Formula & Case & Functional & Remark & Arrhenius E_a for molecular desorption at 250 °C [eV] & log10 k_des (k_des in s⁻¹) for desorption of the intact molecule at 150 °C & log10 k_des (k_des in s⁻¹) for desorption of the intact molecule at 250 °C & log10 k_des (k_des in s⁻¹) for desorption of the intact molecule at 350 °C \\
\hline
amorphous SiO2 with 4.1×10¹⁴ OH/cm² & dichlorobis(cyclopentadienyl)hafnium adsorbed on a full inhibitor layer of bis(dimethylamino)dimethylsilane (bound by SiMe2(NMe2)2 + H* → SiC4H12N* + C2H7N; 2.1 per nm²), supercell area of 1.45 nm² & transition-state theory on rev-vdW-DF2//r2SCAN+rVV10 & not checked against measurements; one patch of a glass that a learned potential made; the slab has a lower form; with estimated vibrations & 0.70 & 9.3 & 10.9 & 12.0 \\